Calculated properties

DFT-r2SCAN predicts that Ba4Tb8Rh12Ir11 intermetallic (P2/m) has a density ρ of 12.81 g/cm3, an energy relative to competing phases of 37 meV atom⁻¹ and a density of states at the Fermi energy of 0.67 per eV per atom.
DFT-r2SCAN predicts that ZrSn3O8 (Pmmm) has a density ρ of 6.47 g/cm3, an energy relative to competing phases of 21 meV atom⁻¹ and a cohesive energy of 5.50 eV atom⁻¹.
r²SCAN+rVV10 gives strontium platinum telluride (SrPtTe) (P213) a density ρ of 8.23 g/cm3, an energy relative to competing phases of 298 meV atom⁻¹ and a cohesive energy of 4.59 eV atom⁻¹.
DFT-r2SCAN gives WRe3ON7H4 (Pm) a density ρ of 9.77 g/cm3, an energy relative to competing phases of -50 meV atom⁻¹ and a cohesive energy of 5.20 eV atom⁻¹.
r²SCAN+U+rVV10 gives MgHPO3·H2O (Ama2) a density ρ of 2.34 g/cm3.
r²SCAN+rVV10 gives NaLiLa6Co4Zn2B4 (P4mm) a density ρ of 5.69 g/cm3, an energy relative to competing phases of 28 meV atom⁻¹, a cohesive energy of 4.55 eV atom⁻¹ and a density of states at the Fermi energy of 0.59 per eV per atom.
DFT-r2SCAN predicts that KSr7Ir4Ta4O24 (R3) has a density ρ of 8.34 g/cm3, an energy relative to competing phases of 10 meV atom⁻¹, a cohesive energy of 6.16 eV atom⁻¹ and a density of states at the Fermi energy of 0.28 per eV per atom.
r²SCAN+rVV10 gives K2MgSiS4 (C2) a density ρ of 2.05 g/cm3, an energy relative to competing phases of 48 meV atom⁻¹ and a cohesive energy of 3.96 eV atom⁻¹.
DFT-r2SCAN gives GaAl3O6 (P-1) a density ρ of 4.27 g/cm3, an energy relative to competing phases of 12 meV atom⁻¹ and a cohesive energy of 6.06 eV atom⁻¹.
DFT-r2SCAN gives GeNb2MoS6 (P6322) a density ρ of 4.70 g/cm3, an energy relative to competing phases of 13 meV atom⁻¹ and a cohesive energy of 5.04 eV atom⁻¹.
DFT-r2SCAN predicts that KZr10O2N9 (P-3m1) (no spin) has a density ρ of 6.65 g/cm3, a cohesive energy of 6.82 eV atom⁻¹ and a density of states at the Fermi energy of 0.212 per eV per atom.
r²SCANh predicts that silver palladium oxide (AgPdO3) (Cmmm) has a density ρ of 7.50 g/cm3 and an energy relative to competing phases of 71 meV atom⁻¹.
r²SCAN+U predicts that Si2TeO7 (P-31c) has a density ρ of 3.60 g/cm3 and an energy relative to competing phases of 19 meV atom⁻¹.
DFT-r2SCAN predicts that Hf2Sb (Pnnm) has a density ρ of 11.84 g/cm3, an energy relative to competing phases of -7 meV atom⁻¹, a cohesive energy of 5.61 eV atom⁻¹ and a density of states at the Fermi energy of 0.53 per eV per atom.
DFT-r2SCAN predicts that Cs2Zr9Ru12Al5Sb2 (P3m1) has a density ρ of 6.84 g/cm3, an energy relative to competing phases of 117 meV atom⁻¹, a cohesive energy of 5.67 eV atom⁻¹ and a density of states at the Fermi energy of 0.44 per eV per atom.
DFT-r2SCAN predicts that Cs2Cu4TiMoTe4Se4 (C2) has a density ρ of 4.67 g/cm3, an energy relative to competing phases of 34 meV atom⁻¹ and a cohesive energy of 3.60 eV atom⁻¹.
DFT-r2SCAN predicts that Co2Ni intermetallic (Immm) has a density ρ of 9.19 g/cm3, an energy relative to competing phases of 40 meV atom⁻¹, a cohesive energy of 4.68 eV atom⁻¹ and a density of states at the Fermi energy of 1.06 per eV per atom.
DFT-r2SCAN predicts that CrGa4 intermetallic (Im-3m) has a density ρ of 6.26 g/cm3, an energy relative to competing phases of -49 meV atom⁻¹, a cohesive energy of 3.07 eV atom⁻¹ and a density of states at the Fermi energy of 0.08 per eV per atom.
DFT-r2SCAN gives C15 CuBe2 a density ρ of 5.11 g/cm3, an energy relative to competing phases of -32 meV atom⁻¹, a cohesive energy of 3.98 eV atom⁻¹ and a density of states at the Fermi energy of 0.14 per eV per atom.
r²SCAN+rVV10 predicts that Cs2SiAsP (C2/m) has a density ρ of 3.96 g/cm3, an energy relative to competing phases of -1 meV atom⁻¹ and a cohesive energy of 3.23 eV atom⁻¹.
r²SCAN+rVV10 gives Tl8TiO6 (R-3) a density ρ of 9.38 g/cm3, an energy relative to competing phases of 50 meV atom⁻¹ and a cohesive energy of 3.92 eV atom⁻¹.
DFT-r2SCAN predicts that Dy2O2S (P-3m1) has a density ρ of 7.91 g/cm3 and an energy relative to competing phases of -115 meV atom⁻¹. Experiment gives it a density of 7.88 g/cm³ (X-ray).
r²SCAN+rVV10 gives TlYTeSe (R-3m) a density ρ of 6.62 g/cm3, an energy relative to competing phases of 12 meV atom⁻¹ and a cohesive energy of 4.38 eV atom⁻¹.
DFT-r2SCAN predicts that cesium scandium telluride (CsSc8Te10) (Pmm2) has a density ρ of 4.96 g/cm3, an energy relative to competing phases of 10 meV atom⁻¹, a cohesive energy of 4.34 eV atom⁻¹ and a density of states at the Fermi energy of 0.31 per eV per atom.
DFT-r2SCAN predicts that strontium niobium oxide (Sr2Nb7O10) (I4/mmm) has a density ρ of 6.44 g/cm3, an energy relative to competing phases of 51 meV atom⁻¹, a cohesive energy of 6.60 eV atom⁻¹ and a density of states at the Fermi energy of 0.21 per eV per atom.
r²SCAN+rVV10 predicts that Cs9Rb10In(N3)20 (P1) has a density ρ of 3.25 g/cm3, an energy relative to competing phases of 27 meV atom⁻¹ and a cohesive energy of 4.03 eV atom⁻¹.
DFT-r2SCAN gives molybdenum boride (Mo3B4) (Immm) a density ρ of 8.18 g/cm3, an energy relative to competing phases of 61 meV atom⁻¹, a cohesive energy of 6.38 eV atom⁻¹ and a density of states at the Fermi energy of 0.42 per eV per atom.
DFT-r2SCAN gives V7S13 (P-3) a density ρ of 3.55 g/cm3, an energy relative to competing phases of 23 meV atom⁻¹, a cohesive energy of 4.63 eV atom⁻¹ and a density of states at the Fermi energy of 0.20 per eV per atom.
DFT-PBEsol predicts that Be15In2Ge15N32 (P1) has a density ρ of 5.17 g/cm3 and an energy relative to competing phases of 43 meV atom⁻¹.
r²SCAN+rVV10 predicts that sodium lead gadolinium sulfide (NaPb14GdS16) (Fmm2) has a density ρ of 7.21 g/cm3, an energy relative to competing phases of 12 meV atom⁻¹ and a cohesive energy of 3.89 eV atom⁻¹.
DFT-r2SCAN predicts that Nd2O2Te (I4/mmm) has a density ρ of 6.97 g/cm3 and an energy relative to competing phases of -183 meV atom⁻¹.
DFT-r2SCAN predicts that RbZr2Ir3Pt2Al2As2 (P-3m1) has a density ρ of 10.46 g/cm3, an energy relative to competing phases of 74 meV atom⁻¹, a cohesive energy of 5.74 eV atom⁻¹ and a density of states at the Fermi energy of 0.25 per eV per atom.